monoclinic Ba₅Mg₄In₄(101) surface [C2/m, no. 12], 4.7 Å thick layer
functional: r2SCAN+SOC
density of electronic states g(E) within roughly 0.2 eV on either side of the Fermi level: 0.880 states/eV per atom